Calculated properties

According to DFT-r2SCAN, tetragonal Hf1 In2 Tl1 (I-4m2) has a density of states within about 0.2 eV of the Fermi level of 0.332 states/eV per atom and a mean Fermi velocity of 7.391 10⁵ m/s.